Calculated properties

r²SCAN run on amorphous In2O3, O atom (bonded to 3 In; 1.61 Å from the defect) at interstitial H (charge +1; as a hydroxyl; nearest metals In at 2.5 Å, In at 2.6 Å, In at 2.7 Å, In at 2.8 Å and In at 2.9 Å) (remark: such values missed their lab check; a learned potential made the glass) finished: nuclear quadrupole coupling constant C_Q of ¹⁷O = 3.35 MHz, EFG asymmetry parameter η = 0.48
r²SCAN run on amorphous Ga-Zn oxide (Ga:Zn = 2:1), O atom (bonded to 2 Ga and 1 Zn; 3.15 Å from the defect) at an O vacancy (charge 0; the missing O was bonded to 3 Ga; nearest metals Ga at 1.4 Å, Ga at 1.5 Å, Ga at 2.8 Å, Ga at 3.4 Å and Ga at 3.6 Å) (remark: such values missed their lab check; a learned potential made the glass; includes a lasting rearrangement of the glass) finished: nuclear quadrupole coupling constant C_Q of ¹⁷O = 6.06 MHz, EFG asymmetry parameter η = 0.29
LAK on r2SCAN geometries run on amorphous In-Zn oxide (In:Zn = 2:1), O atom (bonded to 3 In and 1 Zn; 3.15 Å from the defect) at an O vacancy (charge 0; the missing O was bonded to 3 In; nearest metals In at 1.6 Å, In at 2.0 Å, In at 2.1 Å, Zn at 3.6 Å and Zn at 3.6 Å) (remark: such values missed their lab check; a learned potential made the glass) finished: nuclear quadrupole coupling constant C_Q of ¹⁷O = 3.38 MHz
LAK on r2SCAN geometries run on amorphous ternary oxide containing indium and gallium in a mole ratio of 3 to 1, O atom (bonded to 3 In and 1 Ga; 2.88 Å from the defect) at interstitial H (charge -1; as a hydroxyl; nearest metals In at 2.4 Å, Ga at 2.6 Å, In at 2.6 Å, In at 2.7 Å and In at 2.8 Å) (remark: such values missed their lab check; a learned potential made the glass; it may ionize in a larger cell; metals trap two of the electrons, and in HSE06 such forms are almost never as stable as charge +1) finished: nuclear quadrupole coupling constant C_Q of ¹⁷O = -2.50 MHz